Computed values

PET-OMAD-S (machine-learned potential) run on rhombohedral Sn2Si6C7Ge (R3m, rhombohedral) finished: elastic constant C44 = 83.77 GPa, Poisson's ratio (Hill average) = 0.250, Vickers hardness (empirical estimate) = 14.70 GPa, longitudinal speed of sound in a polycrystal = 7.978 km/s, transverse speed of sound in a polycrystal = 4.609 km/s, elastic Debye temperature = 652.1 K
MACE-MPA-0 (machine-learned potential) run on hexagonal BaRu3Cu2 (P6/mmm, hexagonal) finished: elastic constant C44 = 60.87 GPa, Poisson's ratio (Hill average) = 0.329, longitudinal speed of sound in a polycrystal = 4.389 km/s, transverse speed of sound in a polycrystal = 2.218 km/s, elastic Debye temperature = 282.6 K